First-principles data

With DFT-PBEsol, we obtain for a sheet of Te2As2Se an ionisation energy of 4.90 eV.